Computed values

DD-RSH-CAM gives a H-on-O substitution (H<sub>O</sub>) in sinoite (disilicon dinitride oxide) (remark: this charge state isn't settled) a shortest H–Si separation, defect charge -2 of 1.58 Å, a displacement of H from the lattice site in charge state -2 of 1.56 Å, a shortest H–Si separation, defect charge -3 of 1.53 Å and a displacement of H from the lattice site in charge state -3 of 1.98 Å. DD-RSH-CAM gives H on O's site in alpha-quartz SiO2 [P3221] a shortest H–Si separation, defect charge +1 of 1.63 Å, a displacement of H from the lattice site in charge state +1 of 0.15 Å, a shortest H–Si separation, defect charge 0 of 1.45 Å, a displacement of H from the lattice site in charge state 0 of 0.41 Å, a shortest H–Si separation, defect charge -1 of 1.53 Å and a displacement of H from the lattice site in charge state -1 of 1.48 Å. hybrid DFT (HSE06) predicts that H on N's site in beta-Si3N4 [P63/m] (on the 2c site with 3 Si neighbours at a mean 1.73 Å) has a shortest H–Si separation, defect charge 0 of 1.42 Å, a displacement of H from the lattice site in charge state 0 of 0.70 Å, a shortest H–Si separation, defect charge -2 of 1.58 Å and a displacement of H from the lattice site in charge state -2 of 1.26 Å.